Computed values

When BiSSbZn (P4/nmm, no. 129) (at 3 GPa) is calculated with PET-OMAD-S (machine-learned potential), the volume is 22 Å³/atom.

We ran PET-MAD-S 1.6 (machine-learned potential) on ordered Sc0.5In0.5N (P2/m, no. 10) and found that its volume is 12 Å³/atom.

When ordered PbHf0.5Ti0.5O3 (P4/mmm, no. 123) (at 5 GPa) is calculated with GGA-PBE, the volume is 13 Å³/atom.

We ran PET-OMat-S (machine-learned potential) on HfN6Ti3Zr2 (C2/m, no. 12) (-0.5% biaxial strain in the (001) plane) and found that its volume is 11 Å³/atom.